First-principles data

MACE-MPA-0 (machine-learned potential) predicts that MnAlSn (I4mm) has a ΔE_f of 0.1 eV/atom. DFT-r2SCAN predicts that AgCu5 (Pmmm) has a ΔE_f of 0.1 eV/atom. DFT-PBEsol predicts that BaSrTiSe4 (P21/m) has an incompressibility of 32 GPa. rVV10 predicts that HfPt2S5Se (P3m1) has a hole effective mass (harmonic mean over directions) of 0.874 m₀, a shear modulus (VRH average) of 31.48 GPa, a Young's modulus (Voigt–Reuss–Hill average) of 77.60 GPa, a single-crystal elastic constant C11 of 163.9 GPa and a single-crystal elastic constant C12 of 43.64 GPa.